Calculated properties

the gas-phase protolysis Cu(dmap)2 + (CH3)2NNH2 → Cu(CH3N(CH3)NH)(dmap) + Hdmap, Hdmap: 1-dimethylamino-2-propanol, dmap: 1-dimethylamino-2-propoxide / PBE0-D3(BJ)//ωB97X-D3(BJ) (remark: the same calculation in ωB97M-V missed its lab check on transition metals' reaction enthalpies) / ΔrH(298 K) 80.0 kJ mol⁻¹
Cl diffusion along the Σ5 (001) twist grain boundary in fcc Ir / RPBE (remark: the same calculation in r2SCAN missed its lab check) / Em(Cl_Ir–V_Ir) along [310] 2.25 eV / Em(Cl_Ir–V_Ir) along [-130] 2.25 eV
wurtzite AlN (#186), W substituting for Al (W_Al), charge +1, spin 1, about C3v symmetry, nucleus: Al with 4 N at 1.89 to 1.91 Å, 3.26 Å from the atom with the most spin, mean of 3 alike / r2SCAN on HSE06 geometries (remark: the isotropic part lacks core polarization) / ²⁷Al isotropic hyperfine coupling constant 10.2 MHz / ²⁷Al dipolar hyperfine coupling b (A∥ = a_iso + 2b) 0.99 MHz
the reaction MoCl4* + SiH3* → MoCl3* + SiH3Cl* on Si-terminated Mo5Si3(110) / harmonic transition-state theory on optB88-vdW//rev-vdW-DF2 (remark: the same calculation in rev-vdW-DF2 missed its lab check on barriers; a bond is so stretched that an adsorbate may be little more than its pieces; the barrier may be far too high, as the path may not begin at the reactant's lowest pose; the path may not begin at the reactant's pose) / log10 of the forward rate constant in s⁻¹ at 200 °C, per site at unit coverages -0.9 / log10 of the forward rate constant in s⁻¹ at 300 °C, per site at unit coverages 1.6 / log10 of the forward rate constant in s⁻¹ at 400 °C, per site at unit coverages 3.3
clean Ru(0001) surface, band of the W-Cl stretch of Cl bonded to Ru and W (mixed with the Ru-Cl stretch of Cl bonded to Ru and W; one mode per cell) at the reacting site after the step WCl5 → WCl4* + Cl*, 1.0 nm² surface cell / DFT (PBEsol) (remark: other bonds also changed, which the equation doesn't show; the product may have lower forms) / mean bond length ⟨r⟩ of the stretching bonds 2.356 angstrom
gaseous YCl3(NHMe2), name: trichloro(dimethylamine)yttrium / binary-encounter-Bethe (BEB) theory on G0W0 levels//ωB97X-D3(BJ) (remark: not checked against measurements) / maximum of the total ionization cross section σ_ion(E) for electron collisions 23.1 Å² / electron energy at which the ionization cross section peaks 70 eV
FeRu2(CO)12 in the solid state, molecular crystal, space group Aea2, 4 formula units per primitive cell / PBE0-D4//rev-vdW-DF2 (remark: the same calculation in rev-vdW-DF2 missed its lab check on differences between like compounds; melting and decomposition are ignored; this method overstates metal-organics' vapor pressures, on average over tenfold; a very soft mode may overstate the entropy and pressure) / log10 of the vapor pressure in Pa at 0 °C 0.4 / log10 of the vapor pressure in Pa at 25 °C 1.9 / log10 of the vapor pressure in Pa at 50 °C 3.2 / log10 of the vapor pressure in Pa at 100 °C 5.3 / subl. temp. (VP = 1 mmHg) 302 K
Ti-site co-substituted BaTiO3 perovskite (1 In + 1 Nb, 8-f.u. cell), most favorable arrangement found, cell and ions relaxed, space group Cm (No. 8), referred to pseudo-cubic axes a ≤ b ≤ c / DFT (PBEsol) (remark: the same calculation in r2SCAN+rVV10 missed its lab check; the cell is polar, so this may be a frozen ferroelectric's response) / soft phonon frequency for polarization along a 111 cm-1 / soft phonon frequency for polarization along b 111 cm-1 / frequency of the soft mode polarized along c 159 cm-1 / fractional soft-mode contribution to ε_ion along a 0.13 / ratio of the soft-mode dielectric strength to the ionic permittivity along b 0.13 / soft-mode share of the c-axis lattice permittivity 0.24
first intermediate in the aqueous cleavage of the Ge-O bond of Ge(OH)3-OSiH3 (a cluster model of SiGe's oxide) by HF, no further explicit waters, etchant at 1 mol/L, associative path; at this point: adduct / B3LYP-D4/C-PCM / internuclear distance of the scissile Ge–O bond to the leaving group 1.774 angstrom / internuclear separation R(Ge–F) of the new bond 1.816 angstrom / entering group–reaction centre–leaving group bond angle 96 deg
(111) surface of TiN with a full NH overlayer where the next nitrogen layer would lie, I atom (bonded to Hf; accepting an H bond from N; one of 4 alike) of intact adsorbed HfI4, coverage = 1.08/nm2 / PBEsol ΔSCF on r2SCAN+rVV10 geometries (remark: not checked against measurements; an idealized termination) / I 3d5/2 BE shift (after adding the work function of the surface without adsorbates, reference: I attached to Hf in HfI4 vapor) -5.10 eV
dissociation CH3* → CH2* + H* on the mixed Al/Co-terminated CoAl(110) surface precovered with 7.7 CH3 per nm², supercell area of 0.91 nm² / harmonic transition-state theory on r2SCAN+rVV10//rev-vdW-DF2 (remark: the same calculation in rev-vdW-DF2 missed its lab check on clean surfaces' barriers; the energy of spin polarization is rev-vdW-DF2's; the slab's lower magnetic state isn't used) / log10 of the backward rate constant in site⁻¹ s⁻¹ at 300 °C and unit coverages 9.5
wurtzite GaN with Zn on 37.5% of the cation sites and W on 12.5% of the cation sites, stress-free, one quasi-random Ga24Zn18W6N48 cell, single domain / hybrid DFT (HSE06) (remark: the same calculation in r2SCAN+rVV10 missed its lab check) / piezoelectric charge constant d33 3.3 pm/V / piezoelectric charge constant d31 -1.3 pm/V / piezoelectric charge constant d15 -1.6 pm/V / d33,f of a substrate-clamped film along the c axis 2.44 pm/V
Hf at the coincidence interface of Ru(0001) with β-Si3N4(0001), one solute atom per 1.58 nm², matched at 25:3 surface cells, rotated by 30°, Si3N4 strained by 2.6% and 2.6% / DFT (r2SCAN) (remark: not checked against measurements; an idealized interface, with no sites tried inside the Si3N4) / segregation energy at the most stable site, relative to a substitutional site in bulk Ru (negative = favorable segregation) -1.87 eV
the reaction Sc(CH3NC(CH3)NCH2)Cp2* → ScCp2* + CH3NC(CH3)NCH2* on Sc/Si-terminated ScSi(010) (axes c < a < b) / r2SCAN+rVV10//rev-vdW-DF2 (remark: this method puts whole depositions too far uphill; an adsorbate's ring lies on the surface, and has nearly left its metal) / ΔE_rxn (species adsorbed separately) 0.18 eV
van der Waals heterostructure of monolayer SnSe2 on polar monolayer Al2Se3 (α-In2Se3 structure), 1×1 on 1×1 cells, the polar layer strained to fit / r2SCAN+rVV10 (remark: not checked against measurements) / biaxial strain of the α-In2Se3-type Al2Se3 layer 1.8 % / magnitude of ΔV across a lone α-In2Se3-type Al2Se3 layer on this lattice 1.890 V / in-plane biaxial strain of the SnSe2 layer 0.00 %
diamond cubic Si (Fd-3m), Au on Si's site next to Ga on Si's site, in its lowest form at each charge / hybrid DFT (HSE06) / relaxation volume of the defect with charge -1, electron chemical potential at the VBM 6.9 Å^3 / charge-state -1 relaxation volume, Fermi level pinned to the conduction band edge 9.7 Å^3 / lower bound over defect orientations of the formation energy change per unit tensile biaxial strain in the (001) plane, charge -1, Fermi level at VBM -99 meV/% / upper bound over defect orientations of the formation energy change per unit tensile biaxial strain in the (001) plane, charge -1, Fermi level at VBM -30 meV/% / lowest slope of formation energy vs. tensile strain among defect orientations, uniaxial stress along [110], charge -1, Fermi level at the valence band maximum -123 meV/% / max. dE_f/dε over orientations (uniaxial stress ∥ [110], tensile ε > 0, q = -1, EF = E_VBM) 30 meV/%